First-principles data

compound; space group; case; method; result
Li4HgP2; R-3m; -; PET-OMAD-S (machine-learned potential); bulk modulus B 34 GPa
SrCuYSe3; P21/m; -; r²SCAN+D3(BJ); computed energy band gap 0.87 eV
Ba3HfZrTiO9; P3m1; +2% equibiaxial strain in (0001); r2SCAN; atomic volume 14.4 A^3/atom
Cd3S2Te; P3m1; -; PET-OMat-S+D3(BJ) (machine-learned potential); ΔEf -0.53 eV/atom